Calculations on C1 N2 Nb1 Ta2 in Imm2 (+2% biaxial strain in the (001) plane) with DFT (PBE) yield an electronic density of states near the Fermi level (within about 0.4 eV) of 0.248 states/eV per atom, a strain energy per atom of 15.95 meV per atom and a mean in-plane stress σ_∥ (positive = tensile) of 10.58 GPa.
Calculations on Nb1 Re1 S2 Te2 in Pmn2_1 with r2SCAN+D3(BJ) yield an electronic density of states near the Fermi level (within about 0.4 eV) of 0.316 states/eV per atom.
Calculations on the Nb-Mo-Co compound Nb3MoCo12 in P4/mmm with r2SCAN meta-GGA yield an electronic density of states near the Fermi level (within about 0.4 eV) of 0.834 states/eV per atom.
Calculations on W3ReS8 (tungsten rhenium sulfide) in P-6m2 with GFN1-xTB (tight binding) (remark: doubtful: it relaxed to a cell whose proportions differ from the given one's by over 8%) yield an electronic density of states near the Fermi level (within about 0.4 eV) of 0.193 states/eV per atom.